First-principles data

Formula  Space group  Case  Method  Remark  Result
HfO2  Pca21  Sr replacing Hf next to Si replacing Hf (Sr_Hf–Si_Hf)  r²SCAN  some electrons of Si_Hf–Sr_Hf(-4) may be the host's own  association energy for Si_Hf (q = -2) + Sr_Hf (q = -2) -> (Si_Hf-Sr_Hf) (q = -4) (isolated defects minus complex) -0.10 eV
cubic In2O3  -  Ti replacing In next to Sn replacing In (Ti_In–Sn_In)  HSE  -  association energy for Fermi level at the host's own trapped hole's level (isolated defects minus complex) -0.34 eV; association energy for Fermi level in the middle of the gap (isolated defects minus complex) -0.34 eV; association energy for Fermi level at the conduction band minimum (isolated defects minus complex) -0.34 eV; association energy for neutral defects (isolated defects minus complex) -0.34 eV
ordered Hf0.5Zr0.5O2  Pc  Mg replacing Hf next to La replacing Hf (Mg_Hf–La_Hf), long-range-ordered alloy  r²SCAN  the host may rearrange around Mg_Hf(+1); a lower state of Mg_Hf(+1) may be missing  association energy for La_Hf (q = -1) + Mg_Hf (q = +1) -> (La_Hf-Mg_Hf) (q = 0) (isolated defects minus complex) 1.36 eV
4H-SiC  P63mc  As on Si's site next to Cl on C's site  HSE  As_Si–Cl_C(+4) may not be converged  association energy for As_Si (q = +1) + Cl_C (q = +3) -> (As_Si-Cl_C) (q = +4) (isolated defects minus complex) -2.07 eV
monoclinic Ga2O3  -  Si replacing Ga next to Ca replacing Ga (Si_Ga–Ca_Ga)  HSE  -  association energy for Fermi level at the host's own trapped hole's level (isolated defects minus complex) 0.14 eV; association energy for Fermi level in the middle of the gap (isolated defects minus complex) 0.62 eV; association energy for Fermi level at the conduction band minimum (isolated defects minus complex) 0.62 eV; association energy for neutral defects (isolated defects minus complex) 4.04 eV
wurtzite GaN  P63mc  Ca on Ga's site next to Mn on Ga's site  HSE  -  association energy for Fermi level at the valence band maximum (isolated defects minus complex) 0.75 eV; association energy for Fermi level in the middle of the gap (isolated defects minus complex) 0.37 eV; association energy for Fermi level at the conduction band minimum (isolated defects minus complex) -0.46 eV; association energy for neutral defects (isolated defects minus complex) 1.23 eV
sapphire (Al2O3)  -  Ga replacing Al next to C replacing Al (Ga_Al–C_Al)  PBE0  -  association energy for C_Al (q = +3) + Ga_Al (q = 0) -> (C_Al-Ga_Al) (q = +3) (isolated defects minus complex) 0.21 eV; association energy for C_Al (q = +2) + Ga_Al (q = 0) -> (C_Al-Ga_Al) (q = +2) (isolated defects minus complex) 0.23 eV; association energy for C_Al (q = +1) + Ga_Al (q = 0) -> (C_Al-Ga_Al) (q = +1) (isolated defects minus complex) 0.17 eV
BN  F-43m  C replacing N next to C replacing N (C_N–C_N)  HSE  -  association energy for C_N (q = 0) + C_N (q = +1) -> (C_N-C_N) (q = +1) (isolated defects minus complex) 1.08 eV; association energy for C_N (q = 0) + C_N (q = 0) -> (C_N-C_N) (q = 0) (isolated defects minus complex) 1.30 eV; association energy for C_N (q = -1) + C_N (q = 0) -> (C_N-C_N) (q = -1) (isolated defects minus complex) 0.63 eV; association energy for C_N (q = -1) + C_N (q = -1) -> (C_N-C_N) (q = -2) (isolated defects minus complex) -0.83 eV
monoclinic ZrO2  P21/c  N on O's site next to interstitial H  r²SCAN  N_O–H_i(+6) may not be converged  association energy for N_O (q = +5) + H_i (q = +1) -> (N_O-H_i) (q = +6) (isolated defects minus complex) -0.59 eV
low quartz (O2Si)  -  P replacing Si next to N replacing O (P_Si–N_O)  HSE  -  association energy for N_O (q = 0) + P_Si (q = +1) -> (N_O-P_Si) (q = +1) (isolated defects minus complex) 0.32 eV; association energy for N_O (q = -1) + P_Si (q = +1) -> (N_O-P_Si) (q = 0) (isolated defects minus complex) 2.42 eV
molybdenite (MoS2)  P63/mmc  N replacing S next to C replacing S (N_S–C_S)  r²SCAN  -  association energy for C_S (q = 0) + N_S (q = -1) -> (C_S-N_S) (q = -1) (isolated defects minus complex) 0.60 eV
hexagonal La2O3  P-3m1  Hf replacing La next to Al replacing La (Hf_La–Al_La)  HSE  the host may rearrange around Al_La–Hf_La(+2)  association energy for Fermi level at the host's own trapped hole's level (isolated defects minus complex) 0.10 eV
beta-N4Si3  -  P replacing Si next to C replacing N (P_Si–C_N)  r²SCAN  -  association energy for C_N (q = +1) + P_Si (q = +1) -> (C_N-P_Si) (q = +2) (isolated defects minus complex) -0.26 eV; association energy for C_N (q = 0) + P_Si (q = +1) -> (C_N-P_Si) (q = +1) (isolated defects minus complex) 0.51 eV; association energy for C_N (q = -1) + P_Si (q = +1) -> (C_N-P_Si) (q = 0) (isolated defects minus complex) 1.53 eV; association energy for C_N (q = -1) + P_Si (q = -1) -> (C_N-P_Si) (q = -2) (isolated defects minus complex) -0.03 eV
diamond (C)  -  interstitial H atom next to a substitutional B dopant (H_i–B_C)  HSE  -  association energy for Fermi level at the valence band maximum (isolated defects minus complex) 2.60 eV; association energy for Fermi level in the middle of the gap (isolated defects minus complex) 1.49 eV; association energy for Fermi level at the conduction band minimum (isolated defects minus complex) -1.17 eV; association energy for neutral defects (isolated defects minus complex) 4.14 eV
zincblende Si0.5Ge0.5  -  Si vacancy next to P replacing Si (V_Si–P_Si), long-range-ordered alloy  r²SCAN  P_Si–v_Si can rearrange into a lower defect; P_Si(+1) can rearrange into a lower defect  association energy for P_Si (q = +1) + V_Si (q = -1) -> (P_Si-V_Si) (q = 0) (isolated defects minus complex) 0.43 eV
MgO  -  F replacing O next to B replacing Mg (F_O–B_Mg)  PBE0  B_Mg–F_O can rearrange into a lower defect  association energy for B_Mg (q = +1) + F_O (q = +1) -> (B_Mg-F_O) (q = +2) (isolated defects minus complex) 0.36 eV; association energy for B_Mg (q = 0) + F_O (q = +1) -> (B_Mg-F_O) (q = +1) (isolated defects minus complex) 0.85 eV; association energy for B_Mg (q = -1) + F_O (q = +1) -> (B_Mg-F_O) (q = 0) (isolated defects minus complex) 1.53 eV
GaInO4Zn  P2/m  interstitial H atom next to the Ga vacancy (H_i–V_Ga), long-range-ordered alloy  HSE  the host may rearrange around v_Ga–H_i(+1); the host may rearrange around v_Ga(0); v_Ga can rearrange into a lower defect  association energy for V_Ga (q = 0) + H_i (q = +1) -> (V_Ga-H_i) (q = +1) (isolated defects minus complex) 1.64 eV
OZn  -  interstitial H atom next to F replacing O (H_i–F_O)  HSE  -  association energy for F_O (q = +1) + H_i (q = +1) + 2 e⁻ -> (F_O-H_i) (q = 0) (isolated defects minus complex) -0.29 eV
alpha-quartz GeO2  P3121  Ge vacancy next to F replacing O (V_Ge–F_O)  HSE  F_O–v_Ge can rearrange into a lower defect; v_Ge can rearrange into a lower defect  association energy for neutral defects (isolated defects minus complex) 4.32 eV
InP  -  In vacancy next to Cd replacing In (V_In–Cd_In)  r²SCAN  Cd_In–v_In can rearrange into a lower defect; v_In can rearrange into a lower defect  association energy for Cd_In (q = -1) + V_In (q = -2) -> (Cd_In-V_In) (q = -3) (isolated defects minus complex) -0.33 eV
Ge  -  interstitial H atom next to a substitutional Si dopant (H_i–Si_Ge)  HSE  -  association energy for Si_Ge (q = 0) + H_i (q = +1) -> (Si_Ge-H_i) (q = +1) (isolated defects minus complex) 0.03 eV; association energy for Si_Ge (q = 0) + H_i (q = -1) -> (Si_Ge-H_i) (q = -1) (isolated defects minus complex) 0.35 eV
2H-Se2W  -  P replacing Se next to N replacing Se (P_Se–N_Se)  HSE  -  association energy for Fermi level at the valence band maximum (isolated defects minus complex) 0.22 eV; association energy for neutral defects (isolated defects minus complex) 0.22 eV
cassiterite (O2Sn)  -  oxygen divacancy (V_O–V_O)  HSE  -  association energy for Fermi level in the middle of the gap (isolated defects minus complex) -0.37 eV; association energy for Fermi level at the conduction band minimum (isolated defects minus complex) 0.86 eV; association energy for neutral defects (isolated defects minus complex) 0.86 eV
SeZn  -  zinc divacancy (V_Zn–V_Zn)  r²SCAN  v_Zn–v_Zn can rearrange into a lower defect  association energy for V_Zn (q = -1) + V_Zn (q = -1) -> (V_Zn-V_Zn) (q = -2) (isolated defects minus complex) 0.20 eV; association energy for V_Zn (q = -2) + V_Zn (q = -1) -> (V_Zn-V_Zn) (q = -3) (isolated defects minus complex) -0.32 eV; association energy for V_Zn (q = -2) + V_Zn (q = -2) -> (V_Zn-V_Zn) (q = -4) (isolated defects minus complex) -1.70 eV